Simulation summary

Within r2SCAN+rVV10, Rb2Mn2US6 [C2/m, no. 12] is found to have a mean Bader basin volume (Rb) of 27.4 Å³, a mean Bader basin volume (Mn) of 10.9 Å³, a mean Bader basin volume (U) of 18.2 Å³ and a mean Bader basin volume (S) of 29.3 Å³. SrCa3Pt [C2, no. 5] was studied in r2SCAN, where its mean Bader basin volume (Sr) equals 29.9 Å³, its mean Bader basin volume (Ca) equals 27.4 Å³ and its mean Bader basin volume (Pt) equals 61.5 Å³. Y2Ir3PdSi4 [P-4m2, no. 115] was studied in r2SCAN, where its mean Bader basin volume (Y) equals 14.5 Å³, its mean Bader basin volume (Ir) equals 24.8 Å³, its mean Bader basin volume (Pd) equals 18.3 Å³ and its mean Bader basin volume (Si) equals 11.4 Å³. Ru2NbAl [Fm-3m, no. 225] was studied in r2SCAN, where its mean Bader basin volume (Ru) equals 19.9 Å³, its mean Bader basin volume (Nb) equals 12.2 Å³ and its mean Bader basin volume (Al) equals 6.2 Å³. Ag6Zn5 [C2/m, no. 12] was studied in r2SCAN, where its mean Bader basin volume (Ag) equals 18.1 Å³ and its mean Bader basin volume (Zn) equals 13.9 Å³. Within r2SCAN, NbCoAs [Pnma, no. 62] is found to have a mean Bader basin volume (Nb) of 13.9 Å³, a mean Bader basin volume (Co) of 11.5 Å³ and a mean Bader basin volume (As) of 16.4 Å³. Within r2SCAN, AgCrIO6 [P-31c] is found to have a mean Bader basin volume (Ag) of 16.6 Å³, a mean Bader basin volume (Cr) of 7.2 Å³, a mean Bader basin volume (I) of 8.8 Å³ and a mean Bader basin volume (O) of 13.0 Å³. Within r2SCAN, Th2IrAs2 [P6_3/mmc, no. 194] is found to have a mean Bader basin volume (Th) of 22.7 Å³, a mean Bader basin volume (Ir) of 22.2 Å³ and a mean Bader basin volume (As) of 25.6 Å³. NpCo2B6 [Immm] was studied in r2SCAN, where its mean Bader basin volume (Np) equals 16.6 Å³, its mean Bader basin volume (Co) equals 9.0 Å³ and its mean Bader basin volume (B) equals 7.4 Å³. Ba3YU2O9 [Cm, no. 8] was studied in r2SCAN+U, where its mean Bader basin volume (Ba) equals 24.6 Å³, its mean Bader basin volume (Y) equals 12.3 Å³, its mean Bader basin volume (U) equals 15.8 Å³ and its mean Bader basin volume (O) equals 15.2 Å³. Within r2SCAN, SrCaAgGa [Amm2, no. 38] is found to have a mean Bader basin volume (Sr) of 22.6 Å³, a mean Bader basin volume (Ca) of 17.5 Å³, a mean Bader basin volume (Ag) of 38.2 Å³ and a mean Bader basin volume (Ga) of 38.2 Å³. Within r2SCAN+rVV10, Na2Mg(H2P2O7)2·4H2O [P2_1/m, no. 11] is found to have a mean Bader basin volume (Na) of 8.7 Å³, a mean Bader basin volume (Mg) of 4.6 Å³, a mean Bader basin volume (H) of 1.7 Å³, a mean Bader basin volume (P) of 2.9 Å³ and a mean Bader basin volume (O) of 17.2 Å³. Within r2SCAN, Sc4InS2 [Cmcm, no. 63] is found to have a mean Bader basin volume (Sc) of 13.6 Å³, a mean Bader basin volume (In) of 39.2 Å³ and a mean Bader basin volume (S) of 25.3 Å³. Within r2SCAN, K7CaGd2B15O30 [R32] is found to have a mean Bader basin volume (K) of 20.9 Å³, a mean Bader basin volume (Ca) of 12.4 Å³, a mean Bader basin volume (Gd) of 15.0 Å³, a mean Bader basin volume (B) of 1.6 Å³ and a mean Bader basin volume (O) of 17.7 Å³. Within r2SCAN, Sc3RuIn3Si2 [P-62m, no. 189] is found to have a mean Bader basin volume (Sc) of 12.2 Å³, a mean Bader basin volume (Ru) of 23.0 Å³, a mean Bader basin volume (In) of 21.0 Å³ and a mean Bader basin volume (Si) of 26.6 Å³. ScMoSi [Pnma, no. 62] was studied in r2SCAN, where its mean Bader basin volume (Sc) equals 11.0 Å³, its mean Bader basin volume (Mo) equals 19.1 Å³ and its mean Bader basin volume (Si) equals 20.6 Å³. Within r2SCAN+U, Sr6FeIr2O12 [C2/m, no. 12] is found to have a mean Bader basin volume (Sr) of 16.4 Å³, a mean Bader basin volume (Fe) of 7.2 Å³, a mean Bader basin volume (Ir) of 11.1 Å³ and a mean Bader basin volume (O) of 13.5 Å³. NbRh4Al5 [P4/mmm, no. 123] was studied in r2SCAN, where its mean Bader basin volume (Nb) equals 18.7 Å³, its mean Bader basin volume (Rh) equals 21.9 Å³ and its mean Bader basin volume (Al) equals 6.6 Å³. UNi2Si2 [I4/mmm, no. 139] was studied in r2SCAN, where its mean Bader basin volume (U) equals 19.4 Å³, its mean Bader basin volume (Ni) equals 13.2 Å³ and its mean Bader basin volume (Si) equals 14.5 Å³. Within r2SCAN+rVV10, Tl4Pu3TiS8 [R-3m] is found to have a mean Bader basin volume (Tl) of 29.4 Å³, a mean Bader basin volume (Pu) of 20.2 Å³, a mean Bader basin volume (Ti) of 10.7 Å³ and a mean Bader basin volume (S) of 27.2 Å³. Within r2SCAN, NbNi5 [F-43m, no. 216] is found to have a mean Bader basin volume (Nb) of 12.9 Å³ and a mean Bader basin volume (Ni) of 11.4 Å³. Within r2SCAN, B2 MnNi [Pm-3m, no. 221] is found to have a mean Bader basin volume (Mn) of 11.2 Å³ and a mean Bader basin volume (Ni) of 13.7 Å³. SrAg2Te2 [Pnma] was studied in r2SCAN+rVV10, where its mean Bader basin volume (Ag) equals 21.6 Å³, its mean Bader basin volume (Sr) equals 21.3 Å³ and its mean Bader basin volume (Te) equals 38.5 Å³. HfGaGe [Cmcm, no. 63] was studied in r2SCAN, where its mean Bader basin volume (Hf) equals 14.6 Å³, its mean Bader basin volume (Ga) equals 18.1 Å³ and its mean Bader basin volume (Ge) equals 20.2 Å³. La2CuMnO6 [C2/m, no. 12] was studied in r2SCAN+U, where its mean Bader basin volume (La) equals 17.4 Å³, its mean Bader basin volume (Cu) equals 8.2 Å³, its mean Bader basin volume (Mn) equals 6.5 Å³ and its mean Bader basin volume (O) equals 11.4 Å³. C30H41KO6Si [R3m, no. 160] was studied in r2SCAN+rVV10, where its mean Bader basin volume (K) equals 20.1 Å³, its mean Bader basin volume (H) equals 7.4 Å³, its mean Bader basin volume (Si) equals 4.8 Å³, its mean Bader basin volume (C) equals 10.4 Å³ and its mean Bader basin volume (O) equals 12.8 Å³. HfMnAu4 [P4/mmm, no. 123] was studied in r2SCAN, where its mean Bader basin volume (Hf) equals 12.7 Å³, its mean Bader basin volume (Mn) equals 11.3 Å³ and its mean Bader basin volume (Au) equals 20.5 Å³. Within r2SCAN, La2Ni2GeSi [P4mm] is found to have a mean Bader basin volume (La) of 25.0 Å³, a mean Bader basin volume (Ni) of 13.9 Å³, a mean Bader basin volume (Ge) of 23.5 Å³ and a mean Bader basin volume (Si) of 22.1 Å³. D03 Fe3Ga [Fm-3m] was studied in r2SCAN, where its mean Bader basin volume (Fe) equals 11.9 Å³ and its mean Bader basin volume (Ga) equals 13.0 Å³. Within r2SCAN, RbHgClF2 [P4/mmm, no. 123] is found to have a mean Bader basin volume (Rb) of 27.9 Å³, a mean Bader basin volume (Hg) of 18.3 Å³, a mean Bader basin volume (Cl) of 28.0 Å³ and a mean Bader basin volume (F) of 17.9 Å³. K3(SeO4)F [I4/mcm] was studied in r2SCAN, where its mean Bader basin volume (K) equals 19.0 Å³, its mean Bader basin volume (Se) equals 8.2 Å³, its mean Bader basin volume (O) equals 17.1 Å³ and its mean Bader basin volume (F) equals 17.6 Å³. TiV14W [Cmmm, no. 65] was studied in r2SCAN, where its mean Bader basin volume (Ti) equals 11.0 Å³, its mean Bader basin volume (V) equals 13.3 Å³ and its mean Bader basin volume (W) equals 22.2 Å³.